Calculated properties

Q: What does r2SCAN+SOC give for a Pd substitutional on Ag in ScAgZn<sub>2</sub> (space group F-43m) (1 out of 8)?
A: The electronic density of states near the Fermi level (within about 0.4 eV) is 0.415 states/eV per atom.